Q: What does HSE06-D3(BJ)//r²SCAN+rVV10 give for the reaction Mn* + 2 Cl* + 2 H(Me2amd)(g) → Mn vacancy + Mn(Me2amd)2(g) + 2 HCl(g) (Me2amd = N,N'-dimethylacetamidinate) at a top Mn atom (originally bonded to 5 Cl) on (10-14) facet of MnCl2 (1.58 nm² cell) (remark: r2SCAN+rVV10 missed its lab check on which materials etch)?
A: The net reaction energy per atom removed is 4.09 eV.

Q: What does r²SCAN+rVV10 give for the etch reaction ScF3(s) + DME(g) → ScF3(DME)(g) (DME = 1,2-dimethoxyethane) of periodic bulk crystal of ScF3 [Pm-3m]?
A: The net reaction energy per atom removed is 1.76 eV.

Task: estimate the RPBE//r²SCAN+rVV10 result for the reaction Hf* + 4 F* + pyridine(g) → Hf vacancy + HfF4(py)(g) (py = pyridine) at a top Hf atom (originally bonded to 6 F) on amorphous HfOF2 (1.39 nm² cell) (remark: not checked against measurements; one site of one small amorphous model).
Answer: net reaction energy per atom removed 0.07 eV

Task: estimate the HSE06-D3(BJ)//r²SCAN+rVV10 result for the etch reaction LiF(s) + CH3COOH(g) → Li(CH3COO)(g) + HF(g) of periodic bulk crystal of LiF [Fm-3m] (remark: only r2SCAN+rVV10 has a lab check's verdict).
Answer: net reaction energy per atom removed 2.71 eV

Task: estimate the ωB97M-V//r²SCAN+rVV10 result for the reaction Mg* + 2 F* + en(g) → Mg vacancy + MgF2(en)(g) (en = ethylenediamine) at a top Mg atom (originally bonded to 5 F) on (110) facet of MgF2 (1.58 nm² cell) (remark: not checked against measurements).
Answer: net reaction energy per atom removed 3.88 eV

Q: What does RPBE//r²SCAN+rVV10 give for the reaction La* + 3 Cl* + 2 PF3(g) → La vacancy + LaCl3(PF3)2(g) at a top La atom (originally bonded to 8 Cl) on (10-10) facet of LaCl3 (1.96 nm² cell) (remark: not checked against measurements)?
A: The net reaction energy per atom removed is 2.06 eV.

Q: What does r²SCAN+rVV10 give for the reaction Zr* + 4 F* + C2H6(g) → Zr vacancy + ZrF3(C2H5)(g) + HF(g) at a top Zr atom (originally bonded to 6 F) on ZrF4 in the amorphous phase (1.39 nm² cell) (remark: this method missed its lab check on which materials etch; one site of one small amorphous model)?
A: The net reaction energy per atom removed is 5.41 eV.

Q: What does r²SCAN+rVV10 give for the reaction Co* + 2 Cl* + 2 H2(g) → CoH2(g) + 2 HCl(g) at the added Co atom (originally bonded to 4 Cl) on CoCl2(10-14) surface with one added formula unit of CoCl2 (1.49 nm² cell) (remark: this method missed its lab check on which materials etch)?
A: The net reaction energy per atom removed is 4.78 eV.